Computed values

Within HSE, a substitutional tellurium impurity at the arsenic site (TeAs) in Ca4AsS2Cl in I4/mmm, tetragonal (site fraction 1/4) is found to have a theoretical maximum bandgap in the neighbourhood of the Fermi energy of 2.171 eV and a theoretical highest occupied to lowest unoccupied eigenvalue gap of 0.000 eV. Within r²SCAN+rVV10, a substitutional cadmium impurity at the germanium site (CdGe) in α-GeSe in Pnma, orthorhombic (site fraction 1/16) is found to have a ΔE_sub of -0.32 eV. The (100) facet of BaMg2Ga6 intermetallic in Immm, orthorhombic (4.3 Å thick) was studied in PET-OMat-S (machine-learned potential), where its specific surface energy equals 0.53 J/m2. Within GW (G0W0@r²SCAN), the (100) surface of InAl2P2Sb in I-4m2 (4.1 Å film) is found to have a theoretical minimum direct band gap of 3.099 eV. The (110) facet of GeTe2 in I-42d, tetragonal (12.4 Å thick) was studied in DFT-LDA, where its VBM depth below vacuum equals 5.14 eV. Mg2Pb3Se3Te2 in Imm2, orthorhombic was studied in DFT-LDA, where its theoretical energy gap equals 0.79 eV. The (010) facet of calcium phosphide (CaP4) in P21/c, monoclinic (12.9 Å thick) was studied in DFT-LDA (remark: doubtful: it includes the strain energy of another functional's geometry), where its specific surface energy equals 0.93 J/m2. Within GGA-PBEsol, Ti8CoRhAl6 intermetallic in P1, triclinic is found to have a ρ_calc of 4.780 g/cm3, a ⟨d_NN⟩ of 2.614 Å, a unit-cell edge length a of 5.543 Å, a lattice constant b of 6.051 Å, a cell length c of 7.748 Å and an average nearest-neighbor distance around Co (CN = 12) of 2.728 Å. Within SCAN, Mg substituting for Cu in LiLa2CuO2S2 in P-4m2 (1 in 4) (remark: doubtful: it includes the strain energy of another functional's geometry) is found to have a ΔE_sub of 0.39 eV. Within HSE, AgMnO2 in C2/m (remark: not the ground state) is found to have a unit-cell edge length a of 5.673 Å, a lattice constant b of 2.898 Å, a cell length c of 6.342 Å, a ρ_calc of 6.360 g/cm3, a ⟨d_NN⟩ of 1.963 Å and a cell angle beta (conventional cell) of 102.7 °. Mg6Y2Zr intermetallic in P6/mmm, hexagonal was studied in r²SCAN, where its unit-cell edge length a equals 8.891 Å, its cell length c equals 3.257 Å, its ρ_calc equals 3.089 g/cm3, its ⟨d_NN⟩ equals 3.013 Å and its minimum nearest-neighbour distance equals 2.891 Å. Within r²SCAN, the (10-10) surface of YbFe2 in P63/mmc (8.6 Å film) (remark: doubtful: it includes the strain energy of another functional's geometry) is found to have a specific surface energy of 0.75 J/m2. The neutral palladium vacancy (VPd) (site 1 of 3) in RuPd5GeSi2 in Amm2, orthorhombic (36-site supercell) was studied in GGA-PBEsol, where its density of states within about 0.4 eV of the Fermi energy equals 0.468 states/eV per atom. Within HISS, the (110) facet of titanium ruthenium germanide (Ti4Ru5Ge) in P4/mmm, tetragonal (8.6 Å thick) (remark: doubtful: it includes the strain energy of another functional's geometry) is found to have a specific surface energy of 2.80 J/m2. The neutral tantalum vacancy (VTa) in Ta2Nb3Ru5 intermetallic in P2/m, monoclinic (30-site supercell) was studied in BEEF-vdW, where its density of states within about 0.4 eV of the Fermi energy equals 0.729 states/eV per atom. The (11-20) facet of SrMgPdAg intermetallic in R3m, rhombohedral (9.2 Å thick) was studied in HSE (remark: doubtful: it includes the strain energy of another functional's geometry), where its specific surface energy equals 0.77 J/m2. The neutral cadmium vacancy (VCd) (site 5 of 6) in cadmium zinc telluride (Cd6ZnTe7) in R3m, rhombohedral (42-site supercell) was studied in mBEEF (remark: doubtful), where its theoretical maximum bandgap in the neighbourhood of the Fermi energy equals 1.031 eV. Within GGA-PBEsol, a substitutional calcium impurity at the neodymium site (CaNd) in neodymium nickel phosphide (NdNi2P2) in I4/mmm, tetragonal (site fraction 1/5) (remark: doubtful) is found to have a density of states within about 0.4 eV of the Fermi energy of 1.230 states/eV per atom. Within HSE12s, a (110)-oriented film of ScPtGaAl intermetallic (around 12 Å in thickness, indices relative to the ordered structure's axes, outermost Sc exchanged for Lu) is found to have a theoretical energy gap of 0.00 eV. Within PBEsol+DMFT, a substitutional phosphorus impurity at the oxygen site (P_O) (2-fold site) in InVO4-V (P doping level: 3.12%) is found to have a largest lasting magnetic moment of any d shell in the paramagnetic regime of 0.946 μB and a largest instantaneous d-shell magnetic moment of 1.656 μB. Sn substituting for Sb (site 3 of 6) in InGa2Sb3 in P3m1 (1 in 18) was studied in r²SCAN, where its unit-cell edge length a equals 4.434 Å, its cell length c equals 21.76 Å, its average nearest-neighbor distance at the 4-coordinate dopant site equals 2.643 Å and its change in cell volume per atom equals -0.436 %. Cr3C2 in Cmcm was studied in r²SCAN, where its unit-cell edge length a equals 2.810 Å, its lattice constant b equals 9.174 Å and its cell length c equals 6.840 Å. Within LAK, Zr3VMo2Ge4 in Amm2 (remark: doubtful: it includes the strain energy of another functional's geometry) is found to have an energy of mixing ΔE_mix (reference states: V2MoGe2 and Zr2MoGe2, both in space group P4/mbm) of 39.35 meV/atom. A (101)-oriented film of TiHg intermetallic (approximately 14 Å thick, with Ag on the outermost Hg sites) was studied in HSE, where its theoretical energy gap equals 0.00 eV.